r2SCAN gives La2NiIr3Ga4 [P-4m2] a lightness in the CIE L*a*b* color space of 78, a CIELAB red-green coordinate a* of -2, a colour coordinate b* of -1 and a C*ab of 3. r2SCAN gives NbPt₉Sn₂ [P4/mmm, No. 123] a total DOS at the Fermi energy calculated with SOC of 0.40 per eV per atom.